When Magnéli phase V9O17 is calculated with LAK (remark: doubtful: the cells may differ in a second way, such as a distortion that only some of them made, so their differences needn't come from the stated change), the DOS near EF (about ±0.4 eV) is 0.348 states/eV per atom and the maximum spin magnetic moment on a single atom is 1.463 Bohr magnetons.